First-principles data

Compound & Case & Theory & Remark & Result \\
\hline
reaction RhCp(CO)2(g) + 2 Al(CH3)2Cl(g) → RhAl(s) + Al(CH3)Cl2(g) + CpH(g) + 3/2 C2H2(g) + 2 CO(g) + 5/2 H2(g) & - & CCSD(T) with measured sublimation enthalpies and rev-vdW-DF2's formation energy of the solid & - & enthalpy of reaction at 298 K 2.94 eV \\
otherwise clean Si(001)-2×1 & reaction F* + H* → HF(g) (recombinative desorption) at neighbouring atoms of two dimers in one row (Si-F and Si-H), 2.36 nm² cell & RPBE//r2SCAN+rVV10 & r2SCAN+rVV10 missed its lab check on barriers & Ea 2.52 eV; activation energy of the reverse reaction starting from the adsorbed products 0.17 eV; Ea,overall incl. desorption (largest energy increase from any state to a later one) 2.52 eV \\